Calculated properties

compound	symmetry	observed	theory	result
perovskite TlCrO3	-	-	HSE06	computed least direct gap 1.87 eV; density 9.24 g/cm³; energy above competing phases 36 meV/atom
wollastonite (CaSiO3)	P-1	CaSiO3 (perovskite, Pm-3m): bulk modulus 232 GPa (X-ray diffraction compression)	r2SCAN	bulk modulus 103 GPa